* Nb2Cr3Ir in P63/mmc, #194: DFT (r2SCAN) (remark: With all its spins parallel, the crystal lies 46 meV per spin above this order in r2SCAN, which is far less than in the model. So its spins don't follow the model, and none of these values can be relied on) average spin moment per Cr atom including induced moments 1.31 μB
* LiGdSe2 in R-3m, #166: DFT (r2SCAN) average spin moment per Gd atom including induced moments 7 μB
* Ba2CaFeO6 in Fm-3m: DFT (r2SCAN) average spin moment per Fe atom including induced moments 3.99 μB
* YTiIrO6 in C2/c, #15: DFT (r2SCAN) average spin moment per Ir atom including induced moments 1.94 μB
* BaFeCr2O8 in P-1, #2: r2SCAN+U average spin moment per Fe atom including induced moments 4 μB
* ZnNiO2 in R-3m, #166: r2SCAN+U average spin moment per Ni atom including induced moments 2 μB
* CaV4O9 in P4/n, #85: r2SCAN+U average spin moment per V atom including induced moments 1 μB
* NaFeCl3 in P21/m, #11: r2SCAN+U+rVV10 average spin moment per Fe atom including induced moments 4 μB
* EuCuSn2 in Cmcm, #63: r2SCAN+U average spin moment per Eu atom including induced moments 7.09 μB
* Ca2AgCoN2 in Pmmm: DFT (r2SCAN) average spin moment per Co atom including induced moments 1.34 μB
* Ba2Cr2OSe2F2 in I4/mmm, #139: DFT (r2SCAN) average spin moment per Cr atom including induced moments 3.86 μB
* BaSrFe4O8 in Imm2, #44: DFT (r2SCAN) average spin moment per Fe atom including induced moments 4.58 μB
* Pr2Co2Al in C2/c, #15: DFT (r2SCAN) average spin moment per Co atom including induced moments 0.73 μB
* Li2VO(SO4)2 in I4cm, #108: r2SCAN+U average spin moment per V atom including induced moments 1 μB
* MnHfF6 in Fm-3m, #225: r2SCAN+U average spin moment per Mn atom including induced moments 5 μB
* Rb2VI5Br in Fmm2, #42: DFT (r2SCAN) average spin moment per V atom including induced moments 1.05 μB
* CrPO4 in Pnma, #62: r2SCAN+U (remark: Some of its fitted couplings may be false, so none of these values can be relied on) average spin moment per Cr atom including induced moments 3 μB
* CaCoP in P4/nmm, #129: DFT (r2SCAN) average spin moment per Co atom including induced moments 0.51 μB
* CaFeSbO5 in C2/c, #15: r2SCAN+U average spin moment per Fe atom including induced moments 5 μB
* BaMn(PO4)2 in C2/m, #12: r2SCAN+U average spin moment per Mn atom including induced moments 3 μB
* CrAsTe in Pca21, #29: DFT (r2SCAN) average spin moment per Cr atom including induced moments 3 μB
* YCu3Ni4O12 in Im-3, #204: DFT (r2SCAN) average spin moment per Ni atom including induced moments 1 μB
* CaFeOS in P63mc, #186: DFT (r2SCAN) average spin moment per Fe atom including induced moments 4 μB
* K2TcF6 in P-3m1, #164: DFT (r2SCAN) average spin moment per Tc atom including induced moments 3 μB
* Ni2MnS6 in C2/m: r2SCAN+rVV10 average spin moment per Mn atom including induced moments 3 μB
* LiMnH4P4O14 in P-1, #2: r2SCAN+U+rVV10 average spin moment per Mn atom including induced moments 4 μB
* K2NaCrO4 in I-4: r2SCAN+U average spin moment per Cr atom including induced moments 1 μB
* FeAu2InO6 in C2/c, #15: DFT (r2SCAN) average spin moment per Fe atom including induced moments 4.85 μB
* Ba2InWO6 in I4/mmm, #139: r2SCAN+U average spin moment per W atom including induced moments 1 μB
* PbMnIrO6 in P-31c, #163: DFT (r2SCAN) average spin moment per Mn atom including induced moments 2.69 μB, average spin moment per Ir atom including induced moments 2.49 μB
* maricite NaMnPO4 in Pnma: r2SCAN+U average spin moment per Mn atom including induced moments 5 μB
* Fe2O(CO3)2 in C2/c, #15: r2SCAN+U+rVV10 average spin moment per Fe atom including induced moments 5 μB